DFT results

Compound  Symmetry  Case  Functional  Result
Fe-Ga compound Fe₇Ga  I4/mmm  in the unit cell of Fe₇Sn  PBEsol+DMFT  maximum long-time d-shell magnetic moment in the paramagnetic phase 2.407 Bohr magnetons; max. instantaneous d moment 2.672 Bohr magnetons
vanadium tantalum cobalt silicide VTaCoSi₂  I4̄m2  -  PBEsol+DMFT  maximum long-time d-shell magnetic moment in the paramagnetic phase 1.414 Bohr magnetons; max. instantaneous d moment 2.362 Bohr magnetons; ratio of the quasiparticle effective mass to the band mass 1.928
Ni-Co-Cu compound Ni₂Co₅Cu  Cmmm  in the unit cell of Pt₂Co₅Cu  PBEsol+DMFT  maximum long-time d-shell magnetic moment in the paramagnetic phase 1.278 Bohr magnetons; max. instantaneous d moment 1.763 Bohr magnetons; ratio of the quasiparticle effective mass to the band mass 3.399
Ti4InN2S  P-6m2  +2.4% biaxial strain in the (11-20) plane, other dimensions held  PBEsol+DMFT  maximum long-time d-shell magnetic moment in the paramagnetic phase 0.123 Bohr magnetons; max. instantaneous d moment 1.557 Bohr magnetons; ratio of the quasiparticle effective mass to the band mass 1.219
Fe-Sn compound Fe₃Sn  P6₃/mmc  biaxial ε∥ = +0.5%, (101̄0) plane  PBEsol+DMFT  maximum long-time d-shell magnetic moment in the paramagnetic phase 1.711 Bohr magnetons; max. instantaneous d moment 2.278 Bohr magnetons; ratio of the quasiparticle effective mass to the band mass 4.377
Pt-Ni compound PtNi₇  P6̄m2  +1.5% strain along [112̄0], no Poisson relaxation  PBEsol+DMFT  maximum long-time d-shell magnetic moment in the paramagnetic phase 0.450 Bohr magnetons; max. instantaneous d moment 1.050 Bohr magnetons; ratio of the quasiparticle effective mass to the band mass 2.293
calcium nickel oxide CaNiO₂  P4/mmm  -  PBEsol+DMFT  maximum long-time d-shell magnetic moment in the paramagnetic phase 1.914 Bohr magnetons; max. instantaneous d moment 1.938 Bohr magnetons
titanium dinitride  Pnnm  in the unit cell of RuN₂  PBEsol+DMFT  maximum long-time d-shell magnetic moment in the paramagnetic phase 0.027 Bohr magnetons; max. instantaneous d moment 1.325 Bohr magnetons